DFT results

Q: What does HSE06 on r²SCAN geometries give for a Ga atom (bonded to 4 O and 1 H; to 4 O without the defect; 1.75 Å from the defect) at an O vacancy holding two H (charge 0; as two H on metals; the missing O was bonded to 2 Ga and 1 Zn; nearest metals Ga at 1.9 Å, Zn at 2.1 Å, Ga at 2.5 Å, Ga at 3.1 Å and Zn at 3.4 Å) in a-InGaZnO4 (remark: such values missed their lab check; a learned potential made the glass; the sign means little, as η is near 1)?
A: The ⁷¹Ga quadrupolar coupling constant C_Q is 18.4 MHz.

Task: estimate the LAK on r²SCAN geometries result for a Ga atom (bonded to 5 O; to 4 O without the defect; 2.32 Å from the defect) at interstitial H (charge +1; as a hydroxyl; nearest metals Ga at 2.3 Å, Ga at 2.3 Å, Ga at 2.8 Å, Ga at 2.8 Å and Ga at 3.2 Å) in a-Ga2O3 (remark: such values missed their lab check; a learned potential made the glass).
Answer: ⁷¹Ga quadrupolar coupling constant C_Q -22.4 MHz